Calculated properties

We ran HSE03 on NbWCr2 (space group No. 123) and found that its density of states N(E) averaged over approximately EF ± 0.4 eV is 0.557 states/eV per atom.
When Al4CS4 (space group No. 36) is calculated with AM05 (remark: doubtful: it includes the strain energy of another functional's geometry), the E_f is -0.7 eV per atom.
We ran SG4 on a (11-20)-oriented surface of Mg2HgZnTe4 (space group No. 156) (11.2 Å thick) and found that its electron affinity χ is 3.8 eV.
We ran PBEsol on a (10-10)-oriented surface of IrCo5 (space group No. 189) (15.1 Å thick) and found that its density of states N(E) averaged over approximately EF ± 0.2 eV is 1.153 states/eV per atom, its spin polarisation near the Fermi level is -27.48 % and its max. atomic spin moment ms is 1.954 Bohr magnetons.
We ran HSE06 on a (110)-oriented surface of Mg2TiAu3 (space group No. 123) (8.9 Å thick) and found that its work function φ is 4.0 eV.
When a (110)-oriented surface of MgScHfFe (space group No. 99) (6.5 Å thick) is calculated with HSE06, the calculated band-gap energy is 0.0 eV.
We ran B3PW91 on F on the O site (site 8 of 8) in MgSn3Zn4O8 (space group No. 6) (substitution level 1/16) and found that its calculated largest spacing between adjacent energy levels near the Fermi level is 1.547 eV and its calculated E_LUMO − E_HOMO is 0.000 eV.
We ran PBE0 on Rb2Cu2TiTe4 (space group No. 21) and found that its calculated largest spacing between adjacent energy levels near the Fermi level is 2.186 eV and its calculated E_LUMO − E_HOMO is 2.186 eV.
When a (100)-oriented surface of InAl2Sb3 (space group No. 5) (6.7 Å thick) is calculated with r2SCAN, the surface formation energy is 0.6 J/m^2.
We ran HSE12s on a (11-20)-oriented surface of RbKAg2Te2 (space group No. 164) (9.5 Å thick) and found that its ionization potential (IP) is 4.9 eV.
When a (100)-oriented surface of KLi2F3 (space group No. 139) (3.8 Å thick) is calculated with vdW-DF2, the calculated smallest direct gap is 5.081 eV.
We ran rVV10 on Zr2I2BrCl (space group P1) and found that its bulk modulus is 26 GPa.
When Ge on the Hg site in HgTe (space group No. 154) (substitution level 1/12) is calculated with r2SCAN, the calculated largest spacing between adjacent energy levels near the Fermi level is 0.748 eV and the calculated E_LUMO − E_HOMO is 0.748 eV. When undoped HgTe (zincblende, F-43m) is measured, the band gap is 0.0 eV (298 K, zero-gap, direct).
We ran r2SCAN+SOC on a (110)-oriented surface of CuSnSb (space group No. 216) (11.4 Å thick) and found that its surface formation energy is 0.4 J/m^2.
When the (10-10) surface of MgZrAl (space group P-62m) (6.8 Å film) is calculated with r2SCAN, the surface formation energy is 1.6 J/m^2.
When In substituting for Zn in CdZnGeO4 (space group Imma) (1 in 4) is calculated with r2SCAN, the unit-cell parameter a is 6.002 Å, the length of lattice vector b is 6.245 Å, the c is 8.906 Å, the average distance from the dopant site to its 6 nearest neighbors is 2.179 Å and the volume change per atom is 3.260 %.
When Mg4Zn4TeSe7 (space group No. 6) is calculated with PBEsol, the CBM effective mass is 0.14 m_0.
When a (100)-oriented surface of Co2AgCu (space group No. 139) (5.3 Å thick) is calculated with vdW-DF, the net magnetization is 0.9 μB/atom.
We ran SCAN+rVV10 on a (100)-oriented surface of Hg4ZnSe4Te (space group No. 44) (8.6 Å thick) and found that its calculated band-gap energy is 0.8 eV.
We ran PBEsol on a (010)-oriented surface of Ga2SSeTe (space group No. 9) (13.7 Å thick) and found that its electron affinity χ is 4.5 eV.
When Sb substituting for Si in Al2SiO5 (space group Pnnm) (1 in 4) is calculated with r2SCAN, the total spin moment per cell is 1 Bohr magnetons.
We ran PBEsol on Cd on the In site (site 1 of 2) in In2GaAlN4 (space group No. 82) (x_Cd = 25%) (remark: doubtful: the moment doesn't fit the electron count, so bands are partly filled on this k-mesh) and found that its total spin moment per cell is 0.838 Bohr magnetons and its max. atomic spin moment ms is 0.154 Bohr magnetons.
We ran HISS on a (11-20)-oriented surface of Mg6Pd2Zn (space group No. 164) (9.2 Å thick) (remark: doubtful: it includes the strain energy of another functional's geometry) and found that its surface formation energy is 0.9 J/m^2.
When Ba on the Sr site in SrPdAu4 (space group No. 187) (substitution level 1/6) is calculated with r2SCAN, the unit-cell parameter a is 5.637 Å, the c is 4.542 Å, the average distance from the dopant site to its 18 nearest neighbors is 3.521 Å and the volume change per atom is 0.628 %.